DFT results

formula	case	functional	remark	initial-state chemical shift of the Zn 1s binding energy from its mean in the defect-free film [eV]	initial-state contribution to the Zn 1s binding energy shift, referenced to the same atom with no defect present [eV]
a-InGaZnO$_{4}$ cooled at a rate of 3 × 10¹² K/s	Zn atom (bonded to 4 O; 3.82 Å from the defect) (the higher in shift of 2 such) at an O vacancy holding two H (charge 0; as two H on metals; the missing O was bonded to 2 In, 1 Ga and 1 Zn; nearest metals Ga at 1.7 Å, Zn at 2.0 Å, In at 2.2 Å, In at 2.6 Å and Zn at 3.3 Å)	DFT (r2SCAN)	not checked against measurements; a learned potential made the glass; with the core hole its sign may differ	0.44	-0.04